Compound, Space group, Case, Method, Result
alpha-EuB₃O₆, -, "neutral vacancy on the B sublattice (4-fold site), 40-site supercell", DFT-PBEsol, DOS within ~0.4 eV of EF 0.778 states/eV per atom; DOS spin polarization near EF 91.96 %; total magnetic moment per cell 21 μ_B; highest spin moment of any atom 6.080 μ_B
anti-CdI2-type dititanium monoxide, -, "O-site N, site fraction 1/9", DFT-PBEsol, DOS within ~0.4 eV of EF 0.460 states/eV per atom
Zr₂PdCu₃In₂, "P4̄m2, no. 115", "In-site Zn, site fraction 1/8", DFT (r2SCAN), DOS within ~0.4 eV of EF 0.291 states/eV per atom
W₃ReSe₄Te₄, "Imm2, no. 44", -, MS-B86bl, DOS within ~0.4 eV of EF 0.213 states/eV per atom
Rh₁₂CoNi₃, "P4/mmm, no. 123", -, r2SCAN+rVV10, DOS within ~0.4 eV of EF 1.075 states/eV per atom; DOS spin polarization near EF -21.55 %; highest spin moment of any atom 2.214 μ_B
Zr3AlN, Cmcm, "Ta substituting for Zr (14-fold site), 1 in 18", DFT-PBEsol, DOS within ~0.4 eV of EF 0.608 states/eV per atom
ScHfZnIn, "P4mm, no. 99", -, DFT-PBEsol, DOS within ~0.4 eV of EF 0.748 states/eV per atom
β-WB, Cmcm, "Mo substituting for W, 1 in 14", mBEEF, DOS within ~0.4 eV of EF 0.373 states/eV per atom
SrMg₂Ag₉, "R3̄m, no. 166", "neutral vacancy on the Sr sublattice, 48-site supercell", DFT-PBEsol, DOS within ~0.4 eV of EF 0.321 states/eV per atom
WAl₅, "P6₃22, no. 182", "W-site Hf, site fraction 1/6", DFT-PBEsol, DOS within ~0.4 eV of EF 0.256 states/eV per atom
Y₃Ta₆ON₁₁, "Cm, no. 8", intermediate pair, hybrid DFT (HSE06), DOS within ~0.4 eV of EF 0.148 states/eV per atom
Pd3Au13, Amm2, -, DFT (r2SCAN), DOS within ~0.4 eV of EF 0.282 states/eV per atom
Hf₅Ru₄Zn, "P4/mmm, no. 123", "neutral vacancy on the Zn sublattice, 40-site supercell", BEEF-vdW, DOS within ~0.4 eV of EF 0.366 states/eV per atom
Hf₂PdAu₃, "P4mm, no. 99", -, DFT (r2SCAN), DOS within ~0.4 eV of EF 0.275 states/eV per atom
Ba6Ag5Ga, C2/m, "In substituting for Ag (site 3 of 3), 1 in 10", hybrid DFT (HSE06), DOS within ~0.4 eV of EF 0.669 states/eV per atom
TiAlTa₂C₄, "P2/m, no. 10", "neutral Ta antisite on the Ti site, 32-site supercell", DFT (r2SCAN), DOS within ~0.4 eV of EF 0.232 states/eV per atom
TaWSi, "P6̄2m, no. 189", -, DFT-PBEsol, DOS within ~0.4 eV of EF 0.367 states/eV per atom
ScTiAs2, C2/m, -, DFT-PBEsol, DOS within ~0.4 eV of EF 0.485 states/eV per atom; energy relative to the composition-weighted average of ScAs and TiAs in their P63/mmc forms 34.97 meV/atom
Pt2AuCu5, I4/mmm, "Pd substituting for Cu (next to 8 Cu and 4 Pt), 1 in 20", r2SCAN+rVV10, DOS within ~0.4 eV of EF 0.421 states/eV per atom
Ge₂SiC, "Pm, no. 6", -, DFT (r2SCAN), DOS within ~0.4 eV of EF 0.066 states/eV per atom
In3SbTe2, P-3m1, -, r2SCAN+D4+SOC, DOS within ~0.4 eV of EF 0.308 states/eV per atom
In2PSb, P3m1, "Te substituting for P, 1 in 9", HSEsol, DOS within ~0.4 eV of EF 0.140 states/eV per atom
Cu₃SbS₄, "P4̄3m, no. 215", "Cu-site Pt, site fraction 1/12", BEEF-vdW, DOS within ~0.4 eV of EF 0.419 states/eV per atom
Sr2PdNi3Sn4, P-4m2, "neutral Ni-on-Sn antisite (site 3 of 3), 30-atom cell", hybrid DFT (HSE06), DOS within ~0.4 eV of EF 0.438 states/eV per atom
ScIr2In, Fm-3m, -, TM, DOS within ~0.4 eV of EF 0.320 states/eV per atom
HfTe2, P63mc, "neutral O interstitial, 24-atom cell", r2SCAN+D3(BJ), DOS within ~0.4 eV of EF 0.128 states/eV per atom
In₁₂GaSn₃, "P4/mmm, no. 123", "neutral vacancy on the In sublattice (site 1 of 5), 32-site supercell", r2SCAN+SOC, DOS within ~0.4 eV of EF 0.483 states/eV per atom
ScCoZn, "P31m, no. 157", "neutral Co antisite on the Zn site, 27-site supercell", DFT-PBEsol, DOS within ~0.4 eV of EF 0.803 states/eV per atom; DOS spin polarization near EF -9.28 %; total magnetic moment per cell 1.898 μ_B; highest spin moment of any atom 1.052 μ_B
half-Heusler ErAuPb, -, -, MS-B86bl, DOS within ~0.4 eV of EF 1.656 states/eV per atom; DOS spin polarization near EF -80.52 %; highest spin moment of any atom 2.570 μ_B
MgPt5P, P4/mmm, "Sb substituting for P, 1 in 4", r2SCAN+SOC, DOS within ~0.4 eV of EF 0.424 states/eV per atom
Hf₃Si₂, "P4/mbm, no. 127", "Hf-site Ni (4-fold site), site fraction 1/18", vdW-DF3-opt2, DOS within ~0.4 eV of EF 0.658 states/eV per atom
Y8ZnP3Te4, R-3m, "Se substituting for P, 1 in 6", optB88-vdW, DOS within ~0.4 eV of EF 0.444 states/eV per atom